- Mg2PbSiSb4 (space group I-4), -0.8% biaxial strain in the (001) plane: HSE12 cell volume per atom 32.6 Å³/atom
- Cd3Mg3S4Se2 (space group P3m1): r2SCAN meta-GGA cell volume per atom 25.2 Å³/atom